## Ti2ZrPb3O9 (P4mm)
DFT (PBEsol) results
a: 3.953 Å
c: 12.60 Å
mass density: 8.036 g/cm3
average nearest-neighbor distance ⟨d_NN⟩: 2.044 Å
d_min(Ti–first shell): 1.769 Å
longest Ti–X distance (X = first-shell neighbor): 1.994 Å

## Hf5Ge3 (P63/mcm), -0.5% biaxial strain in the (10-10) plane
r2SCAN meta-GGA results
calculated band gap: 0.0 eV
lab value: unstrained Hf5Ge3 (P63/mcm): band gap 0 eV (metallic, no gap)

## PbZrSrBaO6 (Pmmm), in the unit cell of BaSrZrTiO6
rVV10+U results
calculated band gap: 2.4 eV

## Hg2SeTe (R3m)
Stillinger-Weber (force field) results
remark: without LO-TO splitting
ω_max(Γ): 206 1/cm

## Ag5V2O6 (P-31m)
PBE+U results
a: 5.494 Å
c: 6.563 Å

## AsF5 (I4/m), +1.6% biaxial strain in the (001) plane
PBE+D3(BJ) results
energy difference ΔE with respect to the unstrained lattice: -0.786 meV atom⁻¹
mean in-plane normal stress in the tension-positive convention: 0.290 GPa

## Ga2In2N3As (Pmm2)
DFT (PBEsol) results
cell volume per atom: 16 Å³ per atom

## L12 InMg3
SCAN results
electronic DOS in a window of about ±0.2 eV centered on the Fermi energy: 0.377 states/eV per atom
average electron speed at the Fermi level: 10.67 10⁵ m/s

## Mg3S2Se (Cm)
r2SCAN meta-GGA results
remark: doubtful
orientationally averaged effective hole mass (harmonic average): 0.839 mₑ

## AlNaCs2Cl6 (Fm-3m)
DFT-LDA results
calculated lowest direct band-gap energy E_dir: 3.879 eV

## Co6ZrSiGe5 (P-6m2)
PET-OMat-S (machine-learned potential) results
E_form: -0.4 eV atom⁻¹

## SrZrV2O8 (C2/m)
PBE+U results
magnetic moment per atom: 0.0 μB per atom

## HgZn2MgSe4 (Pmm2), under biaxial strain of -0.5% in the (001) plane
MACE-MPA-0 (machine-learned potential) results
energy difference ΔE with respect to the unstrained lattice: 0.203 meV atom⁻¹
mean in-plane normal stress in the tension-positive convention: -0.250 GPa

## SnCl4 (P2/c)
r²SCAN+rVV10 results
calculated lowest direct band-gap energy E_dir: 2.724 eV

## CoPtB (Ima2)
DFT (PBE) results
electronic DOS in a window of about ±0.2 eV centered on the Fermi energy: 0.882 states/eV per atom

## SnFeN2 (P3m1)
rev-vdW-DF2 results
mass density: 6.399 g/cm3
average nearest-neighbor distance ⟨d_NN⟩: 1.918 Å
a: 3.126 Å
c: 6.211 Å
mean distance d_avg of the 4 nearest atoms from the Fe site: 1.853 Å

## B2 ZnAu (Pm-3m)
optB86b-vdW results
electronic DOS in a window of about ±0.2 eV centered on the Fermi energy: 0.237 states/eV per atom
average electron speed at the Fermi level: 15.32 10⁵ m/s

## Mg2Li4SiGeO8 (Pm)
r2SCAN meta-GGA results
CBM effective mass: 0.48 mₑ

## Ga4As3Sb (Amm2)
DFT (PBE) results
E_form: -0.3 eV atom⁻¹

## CdCaO2 (P4/mmm)
LAK results
remark: doubtful
cell volume per atom: 14 Å³ per atom

## Pd2GeSi (Pmn21), under biaxial strain of +0.75% in the (001) plane
DFT-LDA results
electronic DOS in a window of about ±0.2 eV centered on the Fermi energy: 0.230 states/eV per atom
energy difference ΔE with respect to the unstrained lattice: 1.140 meV atom⁻¹
mean in-plane normal stress in the tension-positive convention: 1.617 GPa

## rock-salt GeSe (Fm-3m)
DFT (PBEsol) results
a: 5.555 Å
mass density: 5.874 g/cm3
average nearest-neighbor distance ⟨d_NN⟩: 2.778 Å
lab value: a = 5.73 Å (high-temperature cubic B1); GeSe (orthorhombic, Pnma): density 5.529 g/cm³

## MoReO6 (P4mm)
DFT (PBEsol) results
total energy with respect to the P4212-ordered phase: -6.582 meV atom⁻¹

## VBiTe4 (P-6m2)
r2SCAN meta-GGA results
remark: doubtful: it includes the strain energy of another functional's geometry
E_form: -0.1 eV atom⁻¹

## KBiZr2O6 (Pmm2), at 2.5 GPa
DFT (PBE) results
cell volume per atom: 15 Å³ per atom

## Mg2ScTaO6 (P4/mmm)
DFT (PBEsol) results
lowest zone-center optical phonon frequency (negative if imaginary): -258.4 1/cm

## Al5Cu (P-3m1)
DFT (PBEsol) results
lowest zone-center optical phonon frequency (negative if imaginary): 19.29 1/cm

## Hf3Si3N8 (P-6)
PET-OMat-S (machine-learned potential) results
E_form: -1.2 eV atom⁻¹

## AlFe2V (Fm-3m)
MACE-MPA-0 (machine-learned potential) results
compression modulus: 220 GPa

## MgY2Te4 (P-6m2)
DFT (PBE) results
remark: doubtful
mean clamped-ion dielectric constant: 6.918
static refractive index n(0) averaged over directions: 2.630

## VNbO5 (Pm), +0.8% biaxial strain in the (001) plane
PET-OMat-S+D3(BJ) (machine-learned potential) results
cell volume per atom: 13 Å³ per atom

## AlY2InN4 (P-4m2)
GW (G₀W₀@PBE) results
calculated band gap: 0.8 eV